{"compound": "4H-SiC", "space_group": "P63mc", "system": "vacancy-fluorine pair (V_{Si}–F_{C}), polytype: 4H, charge: -2, symmetry: C1 (almost Cs)", "method": "PBEsol at r2SCAN's lattice", "bond length F-Si (at the defect) [Å]": 1.648}